PBE predicts that a nanosheet of SnPt2S6 has a mean nearest-neighbour distance of 2.422 Å, a thickness t measured between outermost atomic centres of 2.822 Å, an a-axis lattice constant of 3.617 Å, a lattice parameter b of 18.70 Å and an avg. NN distance at the S site (3 neighbors) of 2.466 Å.

PBE predicts that Ni6AlGe (P4/mmm) (+1.2% shear strain between [001] and [110]) has a mean nearest-neighbour distance of 2.515 Å, a shortest Ge–X distance (X in the first shell) of 2.515 Å and a maximum first-shell Ge–neighbour separation r_max of 2.539 Å.

r2SCAN gives CsTlCl3 (Fm-3m) (+2% uniaxial strain along [111], other dimensions held) a mean nearest-neighbour distance of 2.918 Å, a shortest Cl–X distance (X in the first shell) of 2.614 Å and a maximum first-shell Cl–neighbour separation r_max of 2.614 Å.

PBEsol gives a nanosheet of SnHfS2Se2 (on the lattice of SnGeS2Se2) a mean nearest-neighbour distance of 2.551 Å, a thickness t measured between outermost atomic centres of 3.173 Å and an avg. NN distance at the Hf site (6 neighbors) of 2.590 Å.

rev-vdW-DF2 gives MnFeBr6 (R3) (+3.6% biaxial strain in the (0001) plane, other dimensions held) a mean nearest-neighbour distance of 2.522 Å, a shortest Br–X distance (X in the first shell) of 2.514 Å and a maximum first-shell Br–neighbour separation r_max of 2.581 Å.

PBEsol gives Nb3Au (Pm-3n) (on the lattice of Nb3Ir) a mean nearest-neighbour distance of 2.629 Å and an avg. NN distance at the Au site (12 neighbors) of 2.855 Å.

PBE predicts that CoPd2NiGe4 (Pm) (-1.5% biaxial strain in the (001) plane, other dimensions held) has a mean nearest-neighbour distance of 2.391 Å, a shortest Pd–X distance (X in the first shell) of 2.453 Å and a maximum first-shell Pd–neighbour separation r_max of 2.909 Å.

PBEsol predicts that Al2GaBAs4 (P-42m) (+2.4% biaxial strain in the (001) plane, other dimensions held) has a mean nearest-neighbour distance of 2.296 Å, a shortest B–X distance (X in the first shell) of 2.186 Å and a maximum first-shell B–neighbour separation r_max of 2.186 Å.

PBEsol predicts that a sheet of CdPSe3 (+4% biaxial strain in its plane) has a mean nearest-neighbour distance of 2.348 Å, a thickness t measured between outermost atomic centres of 3.440 Å, a shortest Cd–X distance (X in the first shell) of 2.870 Å and a maximum first-shell Cd–neighbour separation r_max of 2.870 Å.

PBE gives H4NF (P63mc) (+2.25% shear strain between [1-100] and [0001]) a mean nearest-neighbour distance of 1.153 Å, a shortest F–X distance (X in the first shell) of 1.660 Å and a maximum first-shell F–neighbour separation r_max of 1.672 Å.

PBE predicts that NbC (F-43m) (+1.5% uniaxial strain along [111], other dimensions held) has a mean nearest-neighbour distance of 2.099 Å, a shortest C–X distance (X in the first shell) of 2.099 Å and a maximum first-shell C–neighbour separation r_max of 2.109 Å.

PBE predicts that Pt3Ni3Al2 (Pmmm) (+2.4% biaxial strain in the (001) plane, other dimensions held) has a mean nearest-neighbour distance of 2.623 Å, a shortest Al–X distance (X in the first shell) of 2.596 Å and a maximum first-shell Al–neighbour separation r_max of 2.800 Å.

PBEsol predicts that a nanosheet of NbTe2 has a mean nearest-neighbour distance of 2.781 Å, a thickness t measured between outermost atomic centres of 3.682 Å, an a-axis lattice constant of 3.611 Å and an avg. NN distance at the Te site (3 neighbors) of 2.781 Å.

LDA gives Ta2O5 (Cmmm) (+1.5% shear strain between [010] and [100]) a mean nearest-neighbour distance of 1.924 Å, a shortest O–X distance (X in the first shell) of 1.895 Å and a maximum first-shell O–neighbour separation r_max of 2.178 Å.

PBEsol gives ordered HgS0.5Se0.5 (P-4m2) (on the lattice of Cd2SSe) a mean nearest-neighbour distance of 2.553 Å and an avg. NN distance at the Hg site (4 neighbors) of 2.575 Å.

PBE predicts that OsAl2 (I4/mmm) (+1.6% biaxial strain in the (001) plane, other dimensions held) has a mean nearest-neighbour distance of 2.657 Å, a shortest Os–X distance (X in the first shell) of 2.657 Å and a maximum first-shell Os–neighbour separation r_max of 3.235 Å.

PBE gives Ga4Al4N7As (Pm) (+1.6% uniaxial strain along [100], other dimensions held) a mean nearest-neighbour distance of 1.969 Å, a shortest N–X distance (X in the first shell) of 1.873 Å and a maximum first-shell N–neighbour separation r_max of 2.058 Å.

r2SCAN gives WN (P63mc) (+4.5% shear strain between [0001] and [1-100]) a mean nearest-neighbour distance of 1.998 Å, a shortest N–X distance (X in the first shell) of 1.998 Å and a maximum first-shell N–neighbour separation r_max of 2.102 Å.

PBE gives a nanosheet of PbFI (-1.5% biaxial strain in its plane) a mean nearest-neighbour distance of 2.842 Å, a thickness t measured between outermost atomic centres of 6.394 Å, a shortest I–X distance (X in the first shell) of 3.384 Å and a maximum first-shell I–neighbour separation r_max of 3.812 Å.

PBE gives TiGe2O6 (C222) (on the lattice of SnGe2O6) a mean nearest-neighbour distance of 1.775 Å and an avg. NN distance at the Ti site (4 neighbors) of 1.826 Å.

PBEsol predicts that ordered AlP0.5As0.5 (P3m1) (on the lattice of Ga2PAs) has a mean nearest-neighbour distance of 2.384 Å and an avg. NN distance at the Al site (4 neighbors) of 2.402 Å.

PBEsol predicts that BaMnSb2 (I4/mmm) (+3% biaxial strain in the (001) plane, other dimensions held) has a mean nearest-neighbour distance of 3.049 Å, a shortest Mn–X distance (X in the first shell) of 2.717 Å and a maximum first-shell Mn–neighbour separation r_max of 2.717 Å.

PBE predicts that cubic diamond (C) (+1% biaxial strain in the (001) plane, other dimensions held) has a mean nearest-neighbour distance of 1.558 Å, a shortest C–X distance (X in the first shell) of 1.558 Å and a maximum first-shell C–neighbour separation r_max of 1.558 Å.

r2SCAN predicts that CdGeO3 (R-3) (on the lattice of MnGeO3) has a mean nearest-neighbour distance of 1.905 Å and an avg. NN distance at the Cd site (6 neighbors) of 2.256 Å.

r2SCAN predicts that V3Pb (P63/mmc) (+1% biaxial strain in the (0001) plane, other dimensions held) has a mean nearest-neighbour distance of 2.605 Å, a shortest V–X distance (X in the first shell) of 2.505 Å and a maximum first-shell V–neighbour separation r_max of 3.282 Å.

PBEsol predicts that Y2Ni8GaAl (Cmmm) (+1% biaxial strain in the (010) plane, other dimensions held) has a mean nearest-neighbour distance of 2.492 Å, a shortest Al–X distance (X in the first shell) of 2.431 Å and a maximum first-shell Al–neighbour separation r_max of 2.448 Å.

PBEsol gives a nanosheet of Hf2TiSe6 (-1% uniaxial strain in its plane, at right angles to a shortest lattice vector) a mean nearest-neighbour distance of 2.580 Å, a thickness t measured between outermost atomic centres of 3.143 Å, a shortest Se–X distance (X in the first shell) of 2.562 Å, a maximum first-shell Se–neighbour separation r_max of 2.644 Å and an in-plane transverse strain of 0.197 %.

PBE predicts that a nanosheet of HfSTe (+2% biaxial strain in its plane) has a mean nearest-neighbour distance of 2.681 Å, a thickness t measured between outermost atomic centres of 3.122 Å, a shortest Hf–X distance (X in the first shell) of 2.563 Å and a maximum first-shell Hf–neighbour separation r_max of 2.563 Å.

PBEsol gives MoFeB2 (Pmc21) (on the lattice of CrFeB2) a mean nearest-neighbour distance of 1.917 Å and an avg. NN distance at the Mo site (7 neighbors) of 2.188 Å.

PBEsol gives a nanosheet of Bi2As2SeTe5 a mean nearest-neighbour distance of 2.800 Å, a thickness t measured between outermost atomic centres of 7.250 Å, an a-axis lattice constant of 4.123 Å, a lattice parameter b of 7.208 Å and an avg. NN distance at the As site (6 neighbors) of 2.898 Å.

PBEsol gives CaZrSi2 (Amm2) (+2% biaxial strain in the (001) plane, other dimensions held) a mean nearest-neighbour distance of 2.655 Å, a shortest Zr–X distance (X in the first shell) of 2.857 Å and a maximum first-shell Zr–neighbour separation r_max of 3.045 Å.

PBEsol gives Ba3P6N8O6 (P-3) (+3% shear strain between [1-100] and [11-20]) a mean nearest-neighbour distance of 1.728 Å, a shortest P–X distance (X in the first shell) of 1.537 Å and a maximum first-shell P–neighbour separation r_max of 1.740 Å.